[HSE06] MgCu2GeSe4 (space group I-42m, no. 121), (100) face, 11.4 Å thick film: electron affinity (EA) = 5.0 eV
[PBEsol] MnCo4Ni4, (100) slab, with a thickness of about 11 Å, orientation given in the ordered crystal's own axes: magnetic moment per atom = 1.4 μB/atom
[LDA] ordered Cd0.6Zn0.4S (space group R3m, no. 160), phosphorus dopant on a sulfur site (PS) (site 5 of 5), P doping level: 5% (remark: doubtful): net spin magnetic moment per cell = 0.114 μ_B, highest spin moment of any atom = 0.039 μ_B
[LDA] CsCdAs (space group P4/nmm, no. 129) (remark: doubtful: it includes the strain energy of another functional's geometry): E_form = -0.5 eV atom⁻¹
[r2SCAN] LaScPd2Ga2 (space group P-3m1): near-Fermi-level density of states (DOS, window half-width ≈ 0.2 eV) = 0.689 states/eV per atom
[LDA] Ga3Al5N7P (space group P3m1, no. 156): calculated E_LUMO − E_HOMO = 0.000 eV
[r2SCAN] Sc3P2 (space group Pnma): near-Fermi-level density of states (DOS, window half-width ≈ 0.4 eV) = 0.676 states/eV per atom
[HSE06] ordered Cs0.25Rb0.75ScS2 (space group R3m, no. 160): calculated band gap Eg = 2.9 eV
[vdW-DF-cx] ordered Ba1.5Ca0.5LaN2 (space group Pm, no. 6): near-Fermi-level density of states (DOS, window half-width ≈ 0.4 eV) = 0.290 states/eV per atom
[N12] Fe6BGe2 (space group P-62m, no. 189), antimony dopant on a germanium site (SbGe), 1 out of 6: near-Fermi-level density of states (DOS, window half-width ≈ 0.4 eV) = 0.813 states/eV per atom, spin polarisation of the electronic states near the Fermi level = -55.17 %, net spin magnetic moment per cell = 36.93 μ_B, highest spin moment of any atom = 2.219 μ_B
[PBEsol] AgNiO2, (100) film, about 10 Å thick (on the ordered crystal's own axes): length of lattice vector a = 2.781 Å, unit-cell parameter b = 6.214 Å, mean NN distance = 1.898 Å, thickness t measured between outermost atomic centres = 8.869 Å
[WC] Pt2Ni5Ga2 (space group C2/m, no. 12), (100) face, 10.5 Å thick film: near-Fermi-level density of states (DOS, window half-width ≈ 0.2 eV) = 1.413 states/eV per atom
[HSE06] Mo2GaC MAX phase, magnesium dopant on a gallium site (MgGa), 1 out of 8: substitution energy = 0.4 eV
[PET-OMAD-S (machine-learned potential)] AgBiSBr2 (space group Cmcm), Cl substituting for S, 1 in 6 (remark: doubtful: it includes the strain energy of another functional's geometry): substitution energy = 0.1 eV
[r²SCAN+rVV10] MgPb4S5 (space group C2/m, no. 12), aluminum dopant on a lead site (AlPb) (site 1 of 2), 1 out of 12: substitution energy = 0.1 eV
[r2SCAN] ordered In0.125Ga0.375Al0.5Sb0.5As0.5 (space group P1, no. 1): orientationally averaged effective hole mass (harmonic average) = 0.141 m_e, mixing energy relative to InGa3Al4As8 and InGa3Al4Sb8 in the C2 structure = 36.10 meV per atom